A substrate-free layer, 1.29 nm thick, parallel to the (100) plane of AlNi in No. 221 (thickness 9 atomic layers, two Al-terminated surfaces, plus an ordered top-side F adlayer, areal density 6.1 at./nm²) was studied in PBEsol on rescaled r²SCAN geometries (remark: not checked against measurements), where its surface binding energy per adsorbed F atom with respect to ½ F2 (negative if favourable, not ZPE-corrected) equals -4.58 eV.
Within r2SCAN, a free-standing 0.75 nm thick (100) film of RuAl in Pm-3m (5 atomic layers, both faces Al-terminated, with 5.6 F atoms/nm² adsorbed in an ordered layer on the top face) (remark: not checked against measurements) is found to have a surface binding energy per adsorbed F atom with respect to ½ F2 (negative if favourable, not ZPE-corrected) of -4.69 eV.